First-principles data

Q: What does r2SCAN give for columbium (space group Im3̄m, no. 229) (pure shear stress on the (110) plane in the [11̄0] direction) (remark: past the first instability in r2SCAN)?
A: The Nb–Nb distance for the most elongated Nb–Nb neighbor pair under 7% shear strain is 3.409 angstrom, the Nb–Nb distance for the most elongated Nb–Nb neighbor pair under 10.5% shear strain is 3.466 angstrom, the Nb–Nb distance for the most elongated Nb–Nb neighbor pair under 14% shear strain is 3.528 angstrom, the Nb–Nb distance for the most elongated Nb–Nb neighbor pair under 17.5% shear strain is 3.593 angstrom, the Nb–Nb distance for the most elongated Nb–Nb neighbor pair under 19.2% shear strain is 3.626 angstrom and the Nb–Nb distance for the most elongated Nb–Nb neighbor pair under 21% shear strain is 3.660 angstrom.